Q: What does DFT (r2SCAN) give for 197Au Mössbauer spectroscopy of VFe4Au (space group F-43m)?
A: The quadrupole splitting ΔEQ of Au is 0.00 mm/s.

Q: What does DFT (r2SCAN) give for MgNiRhZn (space group F-43m)?
A: The optical dielectric constant (real part, 633 nm) is -6.1 and the absorptive part ε2 of the complex permittivity for 633 nm light is 19.

Q: What does DFT (r2SCAN) give for YPtSi (space group P-6m2)?
A: The optical reflectivity R at 450 nm is 45 %, the optical reflectivity R at 550 nm is 59 %, the optical reflectivity R at 633 nm is 62 % and the optical reflectivity R at 650 nm is 61 %.

Q: What does DFT (r2SCAN) give for Ba3InGa4 (space group C2/m)?
A: The In-site Vzz is 7.06 ×10²¹ V/m², the In quadrupolar asymmetry parameter ηQ is 0.69, the absolute value of the nuclear quadrupole coupling constant of indium is 132 MHz and the frequency of the uppermost In NQR line is 21.1 MHz.

Task: estimate the DFT (r2SCAN) result for ThNiPH (space group P4/nmm).
Answer: CIE 1976 lightness 78, a* 2, b* 11 and C* value in CIELAB color space 12

Q: What does DFT (r2SCAN) give for La2PtGa3 (space group Fmmm)?
A: The Drude plasma frequency is 2.98 eV, the square root of the mean-square Fermi velocity is 3.06 ×10⁵ m/s, the ρ0λ product is 20.0 ×10⁻¹⁶ Ω m², the smallest principal plasma frequency is 2.93 eV, the maximum Drude plasma frequency is 3.05 eV and the best-axis ρλ is 18.6 ×10⁻¹⁶ Ω m².

Task: estimate the DFT (r2SCAN) result for Sr21In8Pb7 (space group Fm-3m).
Answer: In-site Vzz -5.35 ×10²¹ V/m², In quadrupolar asymmetry parameter ηQ 0.00, absolute value of the nuclear quadrupole coupling constant of indium 99.8 MHz and frequency of the uppermost In NQR line 16.6 MHz

Task: estimate the DFT (r2SCAN) result for NbNi15Sn4 (space group P4/mmm).
Answer: ⟨V_Bader⟩(Nb) 12.2 Å³, ⟨V_Bader⟩(Ni) 11.8 Å³ and ⟨V_Bader⟩(Sn) 14.8 Å³

Q: What does DFT (r2SCAN) give for HfTi2NiPd3As4 (space group Pm)?
A: The D(EF) is 0.15 per eV per atom.

Task: estimate the DFT (r2SCAN) result for Sr2RhIr3Sn4 (space group P-4m2) (remark: metallic, and in good metals electrons carry most of the heat).
Answer: bulk modulus divided by modulus of rigidity 3.51, longitudinal wave velocity 3.95 km/s, shear wave velocity 1.79 km/s, Debye-averaged speed of sound 2.02 km/s, Debye temperature (ΘD) 214 K and κL,min 0.53 W m-1 K-1

Q: What does r²SCAN+U+rVV10 give for NaSrMnBr5 (space group C2/c)?
A: The Mn–Br nearest-neighbor distance is 2.51 Å, the Na–Br nearest-neighbor distance is 2.90 Å and the Sr–Br nearest-neighbor distance is 2.97 Å.

Q: What does DFT (r2SCAN) give for CrB4 (space group Immm)?
A: The average net Bader charge per Cr atom is 0.99 e and the average net Bader charge per B atom is -0.25 e.